Calculations on Ca3Ga4O9 [Cmm2] with r2SCAN+rVV10 yield a formation energy per atom of -2.6 eV per atom.
With r2SCAN, we obtain for rhombohedral Zr₂Cu₂Zn₁₅ [R3̄m] a formation energy per atom of -0.2 eV per atom.
Calculations on tetragonal YZr₄N₄ [I4/m] with r2SCAN yield a formation energy per atom of -1.7 eV per atom.
Calculations on orthorhombic LaNiIn₄ [Cmcm] with r2SCAN yield a formation energy per atom of -0.5 eV per atom.
Calculations on orthorhombic CuCdAlS₃ [C222] with r2SCAN+rVV10 yield a formation energy per atom of -0.9 eV per atom.
Calculations on orthorhombic TlSn₂Se₃ [Immm] with r2SCAN+rVV10 yield a formation energy per atom of -0.4 eV per atom.
Calculations on cubic NaB₆ [Pm3̄m] with PBEsol yield a formation energy per atom of 0.0 eV per atom.
Calculations on tetragonal CdZnSi₂P₄ [I4̄2m] with r2SCAN yield a formation energy per atom of -0.3 eV per atom.
Calculations on tetragonal zinc carbodiimide [I4̄2d] with PBE0 yield a formation energy per atom of -0.1 eV per atom.
Calculations on orthorhombic Zr₃BN [Cmcm] with r2SCAN yield a formation energy per atom of -1.1 eV per atom.
With r2SCANh, we obtain for trigonal Pb₃Zn₃WO₆(PO₄)₂ [P321] a formation energy per atom of -2.0 eV per atom.
With r2SCAN, we obtain for orthorhombic CsCaInO₃ [Cmcm] a formation energy per atom of -2.0 eV per atom.
With HSE06+D3, we obtain for monoclinic Mg₂Sn₂AsP₃ [C2] a formation energy per atom of -0.4 eV per atom.
With r2SCAN, we obtain for fresnoite-type Rb₂V₃O₈ a formation energy per atom of -2.6 eV per atom.
Calculations on monoclinic MgMnGe₂O₆ [C2/c] with r2SCAN+U yield a formation energy per atom of -2.2 eV per atom.
With HSE06, we obtain for orthorhombic Lu₂TiO₅ [Cmcm] a formation energy per atom of -3.5 eV per atom.
Calculations on hexagonal SrZnGa [P6₃/mmc] with r2SCAN yield a formation energy per atom of -0.4 eV per atom.
Calculations on orthorhombic Cu₃TaTe₂S₂ [Cmm2] with HSE06 yield a formation energy per atom of -0.6 eV per atom.
With vdW-DF-cx, we obtain for monoclinic InAsSe [C2/m] a formation energy per atom of -0.3 eV per atom.
With r2SCAN, we obtain for cubic CaAuBi [F4̄3m] a formation energy per atom of -0.8 eV per atom.
With r2SCAN, we obtain for Cu3Ga [P63/mmc] a formation energy per atom of -0.1 eV per atom.
Calculations on Zr7Te [Fm-3m] with r2SCAN yield a formation energy per atom of -0.2 eV per atom.
Calculations on hexagonal CaTaB₄ [P6/mmm] with r2SCAN yield a formation energy per atom of -0.6 eV per atom.
Calculations on rhombohedral CdInAsS [R3m] with vdW-DF-cx yield a formation energy per atom of -0.4 eV per atom.